Q: What does HSE06 give for BaSrLuFeO6 (F-43m)?
A: The largest local spin magnetic moment μ_spin is 2.832 μ_B.

Task: estimate the r²SCAN+D3(BJ) result for SrRuAs (P4/nmm).
Answer: DOS near EF (about ±0.2 eV) 0.611 states/eV per atom, GH 29.56 GPa, Hill-averaged Young's modulus 70.30 GPa, elastic stiffness constant C11 126.6 GPa, elastic stiffness constant C12 35.26 GPa and elastic stiffness constant C13 18.37 GPa